## TaIr5Al4 intermetallic (No. 123)
r2SCAN results
ε′(633 nm): 2.0
imaginary dielectric function ε2(633 nm): 19

## MgCoRuGe (F-43m)
r2SCAN results
mean Bader charge on magnesium atoms: 1.60 e
mean Bader charge on cobalt atoms: -0.36 e
mean Bader charge on ruthenium atoms: -1.12 e
mean Bader charge on germanium atoms: -0.12 e

## CuLaSbO (No. 129)
r2SCAN results
magnitude of e²qQ/h at the Cu site: 4.63 MHz
highest pure quadrupole resonance frequency of copper: 2.32 MHz
electric field gradient (EFG) Vzz at antimony nuclei: -20.6 ×10²¹ V/m²
(Vxx − Vyy)/Vzz at the Sb site: 0.00
magnitude of e²qQ/h at the Sb site: 270 MHz
highest pure quadrupole resonance frequency of antimony: 81.0 MHz

## scandium nickel phosphide ScNi5P2 (No. 71)
r2SCAN results
electric field gradient (EFG) Vzz at scandium nuclei: 1.25 ×10²¹ V/m²
(Vxx − Vyy)/Vzz at the Sc site: 0.81
magnitude of e²qQ/h at the Sc site: 6.66 MHz
highest pure quadrupole resonance frequency of scandium: 1.33 MHz
electric field gradient (EFG) Vzz at phosphorus nuclei: 2.25 ×10²¹ V/m²
(Vxx − Vyy)/Vzz at the P site: 0.23

## Na2CeBiS4 (P2/m)
r2SCAN results
electric field gradient (EFG) Vzz at bismuth nuclei: 2.39 ×10²¹ V/m²
(Vxx − Vyy)/Vzz at the Bi site: 0.31
magnitude of e²qQ/h at the Bi site: 24.4 MHz
highest pure quadrupole resonance frequency of bismuth: 4.03 MHz

## weberite InCuNa2F7
r2SCAN+U results
largest on-site spin moment (sphere-integrated): 0.81 μ_B
splitting between spin-up and spin-down bands averaged over the top 1 eV of filled states: 0.002 eV
splitting between spin-up and spin-down bands averaged over the bottom 1 eV of empty states: 0.002 eV
energy of the lowest competing magnetic order relative to the lowest altermagnetic order: 0.0 meV per magnetic atom

## VPd2 (Immm)
r2SCAN results
number of 3d electrons per vanadium atom in filled states: 3.7
band center ε_3d − EF of occupied V states: -1.79 eV
number of 4d electrons per palladium atom in filled states: 9.3
band center ε_4d − EF of occupied Pd states: -3.37 eV

## Rb2Li14Pb3O14 (Immm)
r2SCAN shifted to the HSE06 gap results
refractive index for 589 nm light polarised parallel to the a-axis: 1.93
index of refraction along b at a wavelength of 589 nm: 1.89
refractive index n in the crystallographic c direction at λ = 589 nm: 1.89

## cesium bismuth mercury bromide CsBiHgBr6 (No. 149)
r2SCAN+rVV10 results
centre of gravity of the occupied Hg 5d states with respect to the top of the valence band: -5.26 eV
number of 4p electrons per bromine atom in filled states: 5.5
centre of gravity of the occupied Br 4p states with respect to the top of the valence band: -1.20 eV

## C12H14N2O3S (No. 2)
r2SCAN+rVV10 results
atomic volume: 9.2 A^3/atom

## yttrium tin sulfide Y5Sn3S (No. 193)
r2SCAN results
ε2^inter(0.5 eV): 29
ε2^inter(0.75 eV): 25
ε2^inter(1 eV): 25
ε2^inter(1.25 eV): 19
ε2^inter(1.5 eV): 13
ε2^inter(2 eV): 17

## KCoCrSe3 (P21/m)
r2SCAN results
number of 4p electrons per selenium atom in filled states: 4.8
centre of gravity of the occupied Se 4p states with respect to the top of the valence band: -2.96 eV

## C11H4Cl2F3N5O3S4 (P-1)
r2SCAN+rVV10 results
mean Bader charge on fluorine atoms: -0.68 e

## RbAg3Se2 (C2/m)
r2SCAN results
me*[010]: 0.17 m_e
electron effective mass along the c axis: 0.17 m_e
electron effective mass perpendicular to the bc plane: 0.20 m_e

## C7H5BrO2 (C2/c)
r2SCAN+rVV10 results
electron effective mass perpendicular to the bc plane: 8.5 m_e
me*[010]: 14 m_e
electron effective mass along the c axis: 33 m_e

## C30H18F4 (No. 2)
r2SCAN+rVV10 results
hull distance: 221 meV/atom
cohesion energy: 5.45 eV atom⁻¹
calculated density: 1.54 g/cm³